[PBE+D3(BJ)] 3R-WS2 (R3m), sheet, 5 layers: cleavage energy = 0.6 J/m²
[rev-vdW-DF2] germanium carbide (P63/mmc), 2D sheet, layer count 4: cleavage energy = 0.3 J/m²
[PBE+D3(BJ)] BrMoP (P63mc), 2D sheet, layer count 3: cleavage energy = 1.1 J/m²
[r2SCAN+rVV10] NbWMoS6 (Cm), sheet, 2 layers: cleavage energy = 0.4 J/m²
[PET-OMat-S+D3(BJ) (machine-learned potential)] cadmium chloride (R-3m), 2D sheet, layer count 5: cleavage energy = 0.2 J/m²
[PET-OMAD-S+D3(BJ) (machine-learned potential)] ordered Hf0.75Ti0.25S2 (P-3m1), 2D sheet, layer count 3: cleavage energy = 0.7 J/m²
[SevenNet-0+D3(BJ) (machine-learned potential)] S2Se4Sn3 (Cm), 2D sheet, 1-layer: cleavage energy = 0.3 J/m²
[PBE+D3(BJ)] SSeW (R3m), 2D sheet, 1-layer: cleavage energy = 0.6 J/m²
[PBE+D3(BJ)] 1T-tin diselenide (P-3m1), 2D sheet, layer count 5: cleavage energy = 0.4 J/m²
[optB86b-vdW] BiSbSe3 (R3m), sheet, 1 layer (remark: doubtful: it includes the strain energy of another functional's geometry): cleavage energy = 0.4 J/m²
[PET-OMAD-S+D3(BJ) (machine-learned potential)] SbBr3 (R-3), sheet, 4 layers: cleavage energy = 0.3 J/m²
[r2SCAN+D3(BJ)] STeTi (P3m1), 2D sheet, 1-layer: cleavage energy = 0.4 J/m²